aqueous [Mn(O2)(H2O)4]⁺, distorted octahedral, quintet, ligand bound by 2 O; ligand, in any protonation state: peroxide / B3LYP-D4/C-PCM with no outer waters (remark: spin-contaminated) / shortest Mn–O_lig distance: 1.883 Å / longest bond length from Mn to the ligand's O: 1.888 Å / minimum Mn–O(H2O) bond distance: 2.077 Å / d_max(Mn–OH2): 2.242 Å